DFT results

Al2GeSe3Br2 in P-3m1 (element: Se) was studied in r²SCAN, with a core hole, where its mean Se 3d5/2 binding energy with a core hole equals 55.47 eV and its range of the Se 3d5/2 binding energies over the sites equals 2.39 eV.